compound	space group	method	remark	result
AlNi2Tb2	#71	r²SCAN	metallic, and in good metals electrons carry most of the heat	κ_e (Wiedemann–Franz, 300 K) 25 W/m-K; Pugh's ratio B/G 2.60; longitudinal wave speed c_L 4.21 km s⁻¹; sound velocity v_T (shear mode) 2.12 km s⁻¹; average elastic wave velocity v_m 2.38 km s⁻¹; θ_Debye 267 K; lower limit of lattice thermal conductivity 0.67 W/m-K
SrPt3Al9	R32	r²SCAN	-	ε_2 at 0.5 eV excluding the intraband (Drude) term 45; ε_2 at 0.75 eV excluding the intraband (Drude) term 26; ε_2 at 1 eV excluding the intraband (Drude) term 19; ε_2 at 1.25 eV excluding the intraband (Drude) term 18; ε_2 at 1.5 eV excluding the intraband (Drude) term 14; ε_2 at 2 eV excluding the intraband (Drude) term 15
CuPt2Mn	#139	r²SCAN	-	electronic density of states at the Fermi level N(E_F) 0.38 per eV per atom
In5CoLa	#123	r²SCAN	-	modulus of the cobalt nuclear quadrupole coupling e²Qq/h 5.18 MHz; highest nuclear quadrupole resonance frequency of cobalt 1.11 MHz
Ga2Pr	#191	r²SCAN	-	mean Pr Bader volume 22.6 Å^3; mean Ga Bader volume 23.1 Å^3
KCuF5	Imma	r²SCAN	-	m_e* along b 0.32 mₑ; electron m* (∥ a) 31 mₑ; effective electron mass in the c direction 32 mₑ
FeAgSb6	C2/m	HSE	-	maximum absolute local magnetic moment on Fe (atomic-sphere integration) 2.16 μB
Cu4Ni2Sc	#139	r²SCAN	-	number of 3d electrons per scandium atom in filled states 2.0; E_F-referenced center of mass of the occupied Sc 3d partial DOS -2.71 eV; number of 3d electrons per nickel atom in filled states 8.9; E_F-referenced center of mass of the occupied Ni 3d partial DOS -1.71 eV; number of 3d electrons per copper atom in filled states 9.7; E_F-referenced center of mass of the occupied Cu 3d partial DOS -3.35 eV
C10H7Cu3I2N2S	#12	r2SCAN+rVV10 shifted to the HSE06 gap	-	a-axis refractive index at 589 nm 2.11; refractive index along the b axis at 589 nm 2.36; RI (λ = 589 nm, ⊥ ab plane) 2.69
Al3Au2IrZrHf2	#38	r²SCAN	-	L* value 75; a* coordinate in CIELAB color space 0.00; b* value 3; C* (CIELAB color) 3
Au6HfMg5	#71	r²SCAN	-	mean atomic volume 18.0 A^3/atom
Rh3CuO6	#65	r2SCAN+U	-	electronic density of states at the Fermi level N(E_F) 0.43 per eV per atom